harmonic transition-state theory on RPBE//rev-vdW-DF2 gives the reaction Al(CH3CH(CH2)CH3)* + H* → Al* + CH3CH(CH3)CH3* on Al/Cu-terminated θ-CuAl2(101) a log10 of the forward rate coefficient in s⁻¹ per surface site at 200 °C, for unit coverages of the reactants of -4.4, a log10 of the forward rate coefficient in s⁻¹ per surface site at 300 °C, for unit coverages of the reactants of -1.4, a log10 of the forward rate coefficient in s⁻¹ per surface site at 400 °C, for unit coverages of the reactants of 0.7 and a log10 of the reverse reaction rate per site in s⁻¹ at unit coverages and 300 °C of -2.8.

harmonic transition-state theory on RPBE//rev-vdW-DF2 gives the reaction Mo(CH3)F5* → MoF5* + CH3* on Mo(111) (remark: a lower path, on which other bonds change too, may exist; only an estimate, as no saddle converged) a log10 of the forward rate coefficient in s⁻¹ at 200 °C of 1.6, a log10 of the forward rate coefficient in s⁻¹ at 300 °C of 3.6, a log10 of the forward rate coefficient in s⁻¹ at 400 °C of 4.9 and a log10 of the reverse reaction rate per site in s⁻¹ at unit coverages and 300 °C of -5.7.

harmonic transition-state theory on RPBE//rev-vdW-DF2 predicts that the reaction Ti(CH3NCH2)(N(CH3)2)* → Ti(N(CH3)2)* + CH3NCH2* on Al-terminated Al3Ti(110) precovered with 8.6 C per nm² (A = 1.4 nm²) (remark: the surface itself rearranges; the layer rearranges into a higher form than its reference, and a lower one may exist; the layer has a lower arrangement that the search missed; the barrier may be too high, as the path starts above the reactants' lowest state; may include a further rebuilding of the surface) has a log10 of the forward rate coefficient in s⁻¹ at 200 °C of -2.8, a log10 of the forward rate coefficient in s⁻¹ at 300 °C of 0.1 and a log10 of the forward rate coefficient in s⁻¹ at 400 °C of 2.1.

harmonic transition-state theory on RPBE//rev-vdW-DF2 predicts that the reaction Ir(C2H4)2(acac)* → Ir(C2H4)(acac)* + C2H4* on Ir(111) precovered with 23.0 B per nm² (1.61 nm² cell, acac: acetylacetonate) (remark: the layer has a lower arrangement that the search missed; the search may have missed a lower arrangement of the layer; DFT didn't follow the whole path; may be too fast, as any rise to the separated fragments isn't counted) has a log10 of the forward rate coefficient in s⁻¹ at 200 °C of -1.6, a log10 of the forward rate coefficient in s⁻¹ at 300 °C of 0.7, a log10 of the forward rate coefficient in s⁻¹ at 400 °C of 2.3 and a log10 of the reaction probability per incident gas molecule at 300 °C of -15.4.

harmonic transition-state theory on optB88-vdW//rev-vdW-DF2 predicts that the conversion of adsorbed HCOOH to adsorbed CHOH plus adsorbed oxygen on Ru(10-15) covered beforehand by 1.2 DMPD per nm² (1.69 nm² cell, dmpd: 2,4-dimethylpentadienyl) (remark: the same calculation in rev-vdW-DF2 missed its lab check on clean surfaces' barriers) has a log10 of the forward rate coefficient in s⁻¹ at 200 °C of 4.8, a log10 of the forward rate coefficient in s⁻¹ at 300 °C of 6.2, a log10 of the forward rate coefficient in s⁻¹ at 400 °C of 7.3 and a log10 of the reverse reaction rate per site in s⁻¹ at unit coverages and 300 °C of -0.2.

harmonic transition-state theory on rev-vdW-DF2 predicts that H abstraction from adsorbed SiHN(C(CH3)(NCH(CH3)2))(CH(CH3)2) to give adsorbed SiN(C(CH3)(NCH(CH3)2))(CH(CH3)2) and adsorbed H on the Ni/Si-terminated NiSi(010) surface (axes b < a < c) (remark: this method missed its lab check on barriers) has a log10 of the forward rate coefficient in s⁻¹ at 200 °C of 7.7, a log10 of the forward rate coefficient in s⁻¹ at 300 °C of 8.7 and a log10 of the forward rate coefficient in s⁻¹ at 400 °C of 9.4.

harmonic transition-state theory on rev-vdW-DF2 gives the reaction MoOBr* → MoBr* + O* on Mo/Si-terminated tetragonal MoSi2(110) (remark: this method missed its lab check on barriers; the saddle has no imaginary mode on a rigid slab) a log10 of the forward rate coefficient in s⁻¹ at 200 °C of -0.7, a log10 of the forward rate coefficient in s⁻¹ at 300 °C of 1.6, a log10 of the forward rate coefficient in s⁻¹ at 400 °C of 3.3 and a log10 of the reverse reaction rate per site in s⁻¹ at unit coverages and 300 °C of 8.3.

harmonic transition-state theory on RPBE//rev-vdW-DF2 predicts that the reaction Al(iPr-amd)Cl* → AlCl* + iPr-amd* on Al/Cu-terminated η2-CuAl(001) (axes b < c < a) (iPr-amd: N,N'-diisopropylacetamidinate) (remark: DFT didn't follow the whole path) has a log10 of the forward rate coefficient in s⁻¹ at 200 °C of 1.6, a log10 of the forward rate coefficient in s⁻¹ at 300 °C of 3.9, a log10 of the forward rate coefficient in s⁻¹ at 400 °C of 5.5 and a log10 of the reverse reaction rate per site in s⁻¹ at unit coverages and 300 °C of 2.0.

harmonic transition-state theory on optB88-vdW//rev-vdW-DF2 predicts that dissociation of adsorbed C2H5 into CH3CH* and H* on Al-terminated NiAl(100) (remark: the same calculation in rev-vdW-DF2 missed its lab check on barriers) has a log10 of the forward rate coefficient in s⁻¹ at 200 °C of -0.1, a log10 of the forward rate coefficient in s⁻¹ at 300 °C of 2.1, a log10 of the forward rate coefficient in s⁻¹ at 400 °C of 3.6 and a log10 of the reverse reaction rate per site in s⁻¹ at unit coverages and 300 °C of 0.0.

harmonic transition-state theory on r²SCAN+rVV10//rev-vdW-DF2 gives the formation of C* and OH* from CH* and O* on the Rh(100) facet (remark: the same calculation in rev-vdW-DF2 missed its lab check on barriers) a log10 of the forward rate coefficient in s⁻¹ per surface site at 200 °C, for unit coverages of the reactants of -7.0, a log10 of the forward rate coefficient in s⁻¹ per surface site at 300 °C, for unit coverages of the reactants of -3.6, a log10 of the forward rate coefficient in s⁻¹ per surface site at 400 °C, for unit coverages of the reactants of -1.2 and a log10 of the reverse reaction rate per site in s⁻¹ at unit coverages and 300 °C of -5.6.

harmonic transition-state theory on RPBE//rev-vdW-DF2 gives the reaction Ni(CH2CHCH2)2* → Ni(CH2CHCH2)* + CH2CHCH2* on Ni-terminated δ-Ni2Si(100) (axes b < a < c) precovered with 2.9 CH2CHCH2 per nm² (A = 1.05 nm²) (remark: the saddle has no imaginary mode on a rigid slab; may be too fast, as any rise to the separated fragments isn't counted; the reactant is unbound in this method, so this means little) a log10 of the forward rate coefficient in s⁻¹ at 200 °C of 2.3, a log10 of the forward rate coefficient in s⁻¹ at 300 °C of 4.2 and a log10 of the forward rate coefficient in s⁻¹ at 400 °C of 5.5.

harmonic transition-state theory on r²SCAN+rVV10//rev-vdW-DF2 gives SiHCl3* dissociation into SiCl3* and H* on the Si-terminated (112) surface of tetragonal WSi2 with 14.5 preadsorbed F atoms per nm² (A = 1.24 nm²) (remark: the same calculation in rev-vdW-DF2 missed its lab check on clean surfaces' barriers; the surface itself rearranges; the layer rearranges into a lower form than its reference; the layer has a lower arrangement that the search missed; counts from the reactant's rearranged layer; may include a further rebuilding of the surface; the barrier may be too low, as DFT didn't follow the whole path; may be too fast, as any rise to the separated fragments isn't counted) a log10 of the forward rate coefficient in s⁻¹ at 200 °C of -4.2, a log10 of the forward rate coefficient in s⁻¹ at 300 °C of -1.2 and a log10 of the forward rate coefficient in s⁻¹ at 400 °C of 0.9.

harmonic transition-state theory on optB88-vdW//rev-vdW-DF2 predicts that the dissociation of adsorbed AlHCl2 into adsorbed AlCl2 and H on Co(0001) (remark: the same calculation in rev-vdW-DF2 missed its lab check on barriers; a bond is so stretched that an adsorbate may be little more than its pieces; no saddle, as the path falls straight to the products) has a log10 of the forward rate coefficient in s⁻¹ at 200 °C of 12.5, a log10 of the forward rate coefficient in s⁻¹ at 300 °C of 12.4 and a log10 of the forward rate coefficient in s⁻¹ at 400 °C of 12.3.

harmonic transition-state theory on optB88-vdW//rev-vdW-DF2 predicts that I loss from SiI3OCH3* to give SiI2OCH3* and I* on the Si-terminated (210) facet of HfSi (axis convention b < c < a) (remark: the same calculation in rev-vdW-DF2 missed its lab check on barriers; an adsorbate has partly split; it probably has a faster way to split) has a log10 of the forward rate coefficient in s⁻¹ at 200 °C of 11.7, a log10 of the forward rate coefficient in s⁻¹ at 300 °C of 11.9 and a log10 of the forward rate coefficient in s⁻¹ at 400 °C of 12.0.

harmonic transition-state theory on optB88-vdW//rev-vdW-DF2 predicts that the reaction Ti(N(CH3)2)3(Cp)* + H* → Ti(N(CH3)2)3* + CpH* on Si/Ti-terminated C54-TiSi2(131) (axes a < b < c) (remark: the same calculation in rev-vdW-DF2 missed its lab check on barriers; an adsorbate's ring lies on the surface, and has nearly left its metal; only an estimate, as no saddle converged) has a log10 of the forward rate coefficient in s⁻¹ per surface site at 200 °C, for unit coverages of the reactants of 8.3, a log10 of the forward rate coefficient in s⁻¹ per surface site at 300 °C, for unit coverages of the reactants of 9.0 and a log10 of the forward rate coefficient in s⁻¹ per surface site at 400 °C, for unit coverages of the reactants of 9.5.

harmonic transition-state theory on RPBE//rev-vdW-DF2 predicts that the reaction Mo((CH3)3CN)2(N(CH3)2)2* → Mo((CH3)3CN)2(CH3NCH2)(N(CH3)2)* + H* on Si-terminated Mo5Si3(110) (remark: the reactant is unbound in this method, so this means little) has a log10 of the forward rate coefficient in s⁻¹ at 200 °C of -12.4, a log10 of the forward rate coefficient in s⁻¹ at 300 °C of -8.4 and a log10 of the forward rate coefficient in s⁻¹ at 400 °C of -5.5.

harmonic transition-state theory on r²SCAN+rVV10//rev-vdW-DF2 predicts that decomposition of Al(CH3)3Br* to Al(CH3)2Br* + CH3* on D0₂₃-structured (I4/mmm) ZrAl3(110) with Al termination (remark: the same calculation in rev-vdW-DF2 missed its lab check on barriers; further bonds break past the saddle) has a log10 of the forward rate coefficient in s⁻¹ at 200 °C of 8.0, a log10 of the forward rate coefficient in s⁻¹ at 300 °C of 8.7, a log10 of the forward rate coefficient in s⁻¹ at 400 °C of 9.2 and a log10 of the reverse reaction rate per site in s⁻¹ at unit coverages and 300 °C of 3.2.

harmonic transition-state theory on optB88-vdW//rev-vdW-DF2 gives CCHCHCO* dissociation into CHCHC* and CO* on Pt(111) (remark: the same calculation in rev-vdW-DF2 missed its lab check on barriers) a log10 of the forward rate coefficient in s⁻¹ at 200 °C of 3.6, a log10 of the forward rate coefficient in s⁻¹ at 300 °C of 5.3, a log10 of the forward rate coefficient in s⁻¹ at 400 °C of 6.4 and a log10 of the reverse reaction rate per site in s⁻¹ at unit coverages and 300 °C of 2.5.

harmonic transition-state theory on r²SCAN+rVV10//rev-vdW-DF2 gives the reaction Ir(cyclo[CCHCHCHCH])(CO)2* → Ir(CO)2* + cyclo[CCHCHCHCH]* on Si-terminated IrSi(011) (axes b < a < c) (remark: the same calculation in rev-vdW-DF2 missed its lab check on barriers; an adsorbate's ring lies on the surface, and has nearly left its metal) a log10 of the forward rate coefficient in s⁻¹ at 200 °C of 4.5, a log10 of the forward rate coefficient in s⁻¹ at 300 °C of 6.1 and a log10 of the forward rate coefficient in s⁻¹ at 400 °C of 7.3.

harmonic transition-state theory on optB88-vdW//rev-vdW-DF2 gives Si2H6* → SiH3SiH2* + H* on Ru/Si-terminated CsCl-type RuSi(110) with 13.4 O/nm² preadsorbed (A = 0.97 nm²) (remark: the same calculation in rev-vdW-DF2 missed its lab check on clean surfaces' barriers; the surface itself rearranges; it may split as it lands; the layer has a lower arrangement that the search missed; the saddle has no imaginary mode on a rigid slab; may include a further rebuilding of the surface; DFT didn't follow the whole path) a log10 of the forward rate coefficient in s⁻¹ at 200 °C of 8.5, a log10 of the forward rate coefficient in s⁻¹ at 300 °C of 8.9 and a log10 of the forward rate coefficient in s⁻¹ at 400 °C of 9.1.

harmonic transition-state theory on optB88-vdW//rev-vdW-DF2 predicts that SiH3N(CH3)2* → SiH2N(CH3)2* + H* on the Si-terminated CoSi2(111) surface with 0.7 iPr-DAD/nm² preadsorbed (1.49 nm² cell, iPr-dad: 1,4-diisopropyl-1,4-diazabutadiene) (remark: the same calculation in rev-vdW-DF2 missed its lab check on clean surfaces' barriers; it may split as it lands; the saddle is mainly another motion than the bond's breaking; may be too fast, as any rise to the separated fragments isn't counted) has a log10 of the forward rate coefficient in s⁻¹ at 200 °C of 7.1, a log10 of the forward rate coefficient in s⁻¹ at 300 °C of 8.1 and a log10 of the forward rate coefficient in s⁻¹ at 400 °C of 8.7.

harmonic transition-state theory on rev-vdW-DF2 predicts that Al(CH3)2Cl* → Al(CH3)2* + Cl* on Al/Sc-terminated Al3Sc(111) with 2.5 Me-amd per nm² (2.03 nm² cell, Me-amd: N,N'-dimethylacetamidinate) (remark: this method missed its lab check on clean surfaces' barriers; may be too fast, as any rise to the separated fragments isn't counted) has a log10 of the forward rate coefficient in s⁻¹ at 200 °C of 9.3, a log10 of the forward rate coefficient in s⁻¹ at 300 °C of 9.8, a log10 of the forward rate coefficient in s⁻¹ at 400 °C of 10.2 and a log10(s_r) at 300 °C, with s_r the reactive sticking coefficient without blocking by the layer of 0.0.

harmonic transition-state theory on RPBE//rev-vdW-DF2 predicts that the reaction Si3H8* → SiH3SiHSiH3* + H* on Si-terminated PtSi(011) (axes b < a < c) precovered with 4.4 PF3 per nm² (A = 1.58 nm²) (remark: the layer has a lower arrangement that the search missed; the search may have missed a lower arrangement of the layer; may be too fast, as any rise to the separated fragments isn't counted; the reactant is unbound in this method, so this means little) has a log10 of the forward rate coefficient in s⁻¹ at 200 °C of 2.5, a log10 of the forward rate coefficient in s⁻¹ at 300 °C of 4.0 and a log10 of the forward rate coefficient in s⁻¹ at 400 °C of 5.0.

harmonic transition-state theory on optB88-vdW//rev-vdW-DF2 predicts that the Langmuir–Hinshelwood step Ta(CH3)3Cl2* + H* → Ta(CH3)3Cl* + HCl* on H-precovered (13.8 H per nm²), Si-terminated TaSi2(10-12) (A = 1.53 nm²) (remark: the same calculation in rev-vdW-DF2 missed its lab check on clean surfaces' barriers; the surface itself rearranges; the layer rearranges into a higher form than its reference, and a lower one may exist; may be too fast, as any rise to the separated fragments isn't counted) has a log10 of the forward rate coefficient in s⁻¹ per surface site at 200 °C, for unit coverages of the reactants of -8.9, a log10 of the forward rate coefficient in s⁻¹ per surface site at 300 °C, for unit coverages of the reactants of -5.0 and a log10 of the forward rate coefficient in s⁻¹ per surface site at 400 °C, for unit coverages of the reactants of -2.3.

harmonic transition-state theory on r²SCAN+rVV10//rev-vdW-DF2 gives the process Hf(NH3)I4(a) → Hf(NH2)(HI)I3(a) at the Hf/N-terminated HfN(100) surface (remark: the same calculation in rev-vdW-DF2 missed its lab check on barriers) a log10 of the forward rate coefficient in s⁻¹ at 200 °C of -3.9, a log10 of the forward rate coefficient in s⁻¹ at 300 °C of -1.2, a log10 of the forward rate coefficient in s⁻¹ at 400 °C of 0.8 and a decadic logarithm of the backward rate coefficient in s⁻¹ at 300 °C of 10.1.

harmonic transition-state theory on optB88-vdW//rev-vdW-DF2 predicts that the reaction RhCl(CO)2* → RhCl(CO)* + CO* on Si-terminated MnP-type RhSi(011) (axes b < a < c) precovered with 7.6 Cl per nm² (A = 1.58 nm²) (remark: the same calculation in rev-vdW-DF2 missed its lab check on clean surfaces' barriers; the layer rearranges into a higher form than its reference, and a lower one may exist; an adsorbed state may be short-lived; may be too fast, as any rise to the separated fragments isn't counted) has a log10 of the forward rate coefficient in s⁻¹ at 200 °C of 7.3, a log10 of the forward rate coefficient in s⁻¹ at 300 °C of 8.4 and a log10 of the forward rate coefficient in s⁻¹ at 400 °C of 9.1.

harmonic transition-state theory on optB88-vdW//rev-vdW-DF2 predicts that the reaction Al(CH3)2F* → Al(CH3)2* + F* on Al-terminated Ni2Al3(10-11) (remark: the same calculation in rev-vdW-DF2 missed its lab check on barriers) has a log10 of the forward rate coefficient in s⁻¹ at 200 °C of 7.3, a log10 of the forward rate coefficient in s⁻¹ at 300 °C of 8.3, a log10 of the forward rate coefficient in s⁻¹ at 400 °C of 9.0, a log10 of the reverse reaction rate per site in s⁻¹ at unit coverages and 300 °C of 10.9 and a log10 of the reaction probability per incident gas molecule at 300 °C of 0.0.

harmonic transition-state theory on r²SCAN+rVV10//rev-vdW-DF2 gives decomposition of SiHCl3* to SiHCl2* + Cl* on Co/Si-terminated CoSi(100) preloaded with 8.5 Cl/nm² (A = 1.17 nm²) (remark: the same calculation in rev-vdW-DF2 missed its lab check on clean surfaces' barriers; the surface itself rearranges; the saddle has no imaginary mode on a rigid slab; the layer rearranges into a higher form than its reference, and a lower one may exist; the slab's lower magnetic state isn't used) a log10 of the forward rate coefficient in s⁻¹ at 200 °C of -16.7, a log10 of the forward rate coefficient in s⁻¹ at 300 °C of -11.9 and a log10 of the forward rate coefficient in s⁻¹ at 400 °C of -8.5.